| Compound | Symmetry | Case | Method | Frequency of the lowest Γ-point optical mode (negative values denote imaginary frequencies) [cm^-1] |
|---|---|---|---|---|
| K<sub>2</sub>YO<sub>6</sub>I | No. 225 | +1% biaxial strain in the (001) plane | MACE-MPA-0 (machine-learned potential) | 94.47 |